HSE06 run on Cu4Cd3PbBi4 (P-43m) finished: computed VBM–CBM gap = 0.00 eV
LDA run on tetragonal Ni9Al2Si (#123), pressure: 1.5 GPa finished: mean density of states in a window of roughly ±0.4 eV centred on E_F = 0.974 states/eV per atom
AM05 run on tetragonal MgMnSe2 (#115), (001) plane strained biaxially by +2% finished: net magnetization = 1.25 μB/atom
MACE-MPA-0 (machine-learned potential) run on monoclinic ZrV3O8 (#8) (remark: without LO-TO splitting) finished: highest-frequency Γ mode without LO–TO splitting = 838 1/cm
r²SCAN+D3(BJ) run on HfTa2Pt2S10 (C2/m), +4.5% biaxial strain in the (001) plane finished: mean density of states in a window of roughly ±0.4 eV centred on E_F = 0.336 states/eV per atom, strain energy = 20.84 meV atom⁻¹, avg. in-plane stress (+ = tension) = 3.489 GPa
PET-OMat-S (machine-learned potential) run on trigonal ZrMoSi2C4 (#156) finished: heat of formation = 0.08 eV atom⁻¹
PET-OMAD-S (machine-learned potential) run on Hg4LaZn (Pmma) finished: incompressibility = 60 GPa
PBEsol run on rhombohedral ordered Rb0.5K0.5ClF6 (#148), (11-20) plane strained biaxially by -1% finished: average volume per atom = 14.8 Å3/atom